ordered LuTa$_{0.5}$Nb$_{0.5}$O$_{4}$ (P2); MACE-MPA-0 (machine-learned potential); volume 12.7 Å³/atom
GdScO$_{3}$ (Pnma), (100)-oriented surface, 8.7 Å film; DFT-PBE; mean distance to the nearest neighbour 2.092 Å; distance between the film's outermost nuclei 7.433 Å; shortest distance between two atoms 1.989 Å
Ti$_{2}$N$_{2}$O (Cc), (010)-oriented surface, 7.7 Å film; DFT-r2SCAN; mean distance to the nearest neighbour 1.878 Å; distance between the film's outermost nuclei 6.738 Å; shortest distance between two atoms 1.808 Å
NbSb$_{2}$O$_{7}$F (Cmmm); SevenNet-0 (machine-learned potential); bulk modulus 191 GPa
LiTaO$_{3}$ (P4mm); DFT-PBE; theoretical band gap 2.23 eV; vs observed: LiTaO3 (R3c): band gap 4.7 eV
LiPt$_{6}$Cd (P4/mmm); DFT-PBE; density of states within about 0.4 eV of the Fermi level 0.717 states/eV per atom
BN (P-6m2), ultrathin sheet, 1 layer; DFT (LDA); mean electron effective mass 0.92 m_e
Rh2O3(II)-type In$_{2}$O$_{3}$, (010)-oriented surface, 8.4 Å film; DFT-PBE; ionization energy 6.31 eV; vs observed: In2O3 (Ia-3): ionisation energy 8.15 eV
CoAgCu$_{3}$ (Imm2), (010)-oriented surface, 7.2 Å film; revPBE; work function 4.08 eV
ordered In$_{0.25}$Ga$_{0.75}$Se (Pm); PET-OMat-S+D3(BJ) (machine-learned potential); shear modulus (Hill average) 18.15 GPa; Young's modulus (Hill average) 45.54 GPa; highest zone-centre vibration of the computed cell 286.0 cm⁻¹; energy of mixing from InSe and GaSe in the R3m structure 14.09 meV/atom
AlBNSb (R3m), (11-20)-oriented surface, 8.5 Å film; DFT-PBEsol; work function 4.30 eV
ordered GaTe$_{0.5}$S$_{0.5}$ (R3m); r²SCAN+D3(BJ); hole mass (harmonic mean over directions) 0.425 m_e